- calcite-type GaBO$_3$ (R-3c, No. 167): HSE06, of the electrons alone, at long wavelengths refractive index (RI) 1.832, double refraction 0.088
- ThHf$_2$O$_6$ (thorium hafnium oxide) (Pbcn, No. 60): HSE06, of the electrons alone, at long wavelengths refractive index (RI) 2.033, double refraction 0.041
- GaAl(BO$_3$)$_2$ (R-3, No. 148): r2SCAN, of the electrons alone, at long wavelengths refractive index (RI) 1.803, double refraction 0.084
- Mg$_{12}$Zn$_3$TcTe$_{16}$ (magnesium zinc technetium telluride) (I-43m, No. 217): HSE06, on the structure from r2SCAN+rVV10, of the electrons alone, at long wavelengths refractive index (RI) 2.358, double refraction 0.000